Computed values

crystal	symmetry	system	method	remark	result
HfSn3O8	P2, No. 3	P = 3 GPa	r2SCAN	-	longest Sn–neighbour distance in the first coordination sphere 2.112 Å; change in cell volume -1.456 %
delafossite LaCuO2	R-3m	-	HSE06	-	effective mass of electrons 0.69 m_0
Sn3PtS2Se6	P2/m	-	HSE06+D3	-	calculated Eg 1.2 eV
FePd5Sb	P4/mmm	-1.5% uniaxial strain along [110]	r2SCAN	-	total magnetic moment per atom 0.0 μ_B/atom
Ti5Ta4Ir	P4/mmm, No. 123	-	MACE-MPA-0 (machine-learned potential)	-	volume 17 A^3/atom
Mg4SnSiO8	P3m1, No. 156	uniaxial strain ∥ [1-100]: +2%	GLLB-SC	-	effective mass of electrons 0.54 m_0
TlKS	Pnma, No. 62	-	PBEsol	-	K0 15 GPa
Au3GeS4	Pmn2_1, No. 31	-	r2SCAN	-	mass density 7.622 g/cm^3; avg. NN distance rNN 2.276 Å; unit-cell parameter a 7.728 Å; b-axis length 6.493 Å; unit-cell parameter c 6.876 Å; average nearest-neighbor distance at the 4-coordinate Au site 2.543 Å
Sn3Si4Ge7	R3m, No. 160	29% unlike-species pairs, R3m ordering	GFN1-xTB (tight binding)	-	K0 66 GPa
MnHgSSe	P3m1, No. 156	-	HSEsol	not the ground state	total magnetic moment per atom 1.2 μ_B/atom
GaB3N2P2	-	sheet, -2% uniaxial strain in its plane, at right angles to a shortest lattice vector	HSEsol	doubtful: the cell may not be fully relaxed	electron affinity χ 3.3 eV
SbIn3S4Te2	Cm	+0.8% uniaxial strain along [001]	PBEsol	-	volume 31 A^3/atom